[PBEsol on HSE06 geometries] rutile tin dioxide, point defect Ag(Sn), 0 charge state, S = 1/2, approximate C2h symmetry: net spin on all the Ag atoms = 0.32 electrons, net spin on all the O atoms = 0.67 electrons, net spin on all the Sn atoms = 0.01 electrons